[LAK on r2SCAN geometries] amorphous-phase InGaZnO4, Zn atom (bonded to 4 O; 3.99 Å from the defect) at interstitial H (charge +1; as a hydroxyl; nearest metals Ga at 2.5 Å, In at 2.6 Å, In at 2.7 Å, In at 2.9 Å and Ga at 2.9 Å) (remark: such values missed their lab check; a learned potential made the glass; includes a lasting rearrangement of the glass): ⁶⁷Zn NMR quadrupolar coupling parameter C_Q = 13.5 MHz